Calculated properties

Formula; Space group; Method; Result
orthorhombic Pd3MgCa3; Cmcm; r²SCAN; "shortest Mg–Pd distance 2.63 angstrom; closest Pd–Pd contact distance 2.72 angstrom; shortest Ca–Pd distance 3.03 angstrom"
V5Mo4Au; P4/mmm; r²SCAN; "shortest V–Mo distance 2.59 angstrom; shortest V–Au distance 2.77 angstrom"
Ba5Ni; Cm; r²SCAN; "shortest Ba–Ni distance 3.03 angstrom; closest Ba–Ba contact distance 3.92 angstrom"
rhombohedral BaMnB2O6; R-3; r²SCAN+U; "shortest B–O distance 1.38 angstrom; shortest Mn–O distance 1.90 angstrom; shortest Ba–O distance 2.70 angstrom"
Sc8CoCu2; P-1; r²SCAN; "shortest Sc–Co distance 2.53 angstrom; shortest Sc–Cu distance 2.58 angstrom"
tetragonal Ga12AgCa2; P4/nbm; r²SCAN; "closest Ga–Ga contact distance 2.45 angstrom; shortest Ag–Ga distance 2.61 angstrom; shortest Ca–Ga distance 3.25 angstrom"
HfNi8; I4/mmm; r²SCAN; "closest Ni–Ni contact distance 2.43 angstrom; shortest Hf–Ni distance 2.58 angstrom"
orthorhombic GaIr4Ta3; Pmmm; r²SCAN; "shortest Ir–Ga distance 2.74 angstrom; shortest Ta–Ir distance 2.76 angstrom"